| formula | symmetry | functional | result |
|---|---|---|---|
| Al2Au3PdMg4 | C2 | r2SCAN meta-GGA | E_f -0.53 eV per atom |
| AlNaSbH | P6_3mc | MN15-L | hole conductivity effective mass (directional harmonic mean) 0.315 m_e |